Simulation summary

r²SCAN run on In2GaN3 in P3m1 finished: bulk modulus K = 152 GPa
MACE-MPA-0 (machine-learned potential) run on SnGeO4 in I-4m2 finished: bulk modulus K = 148 GPa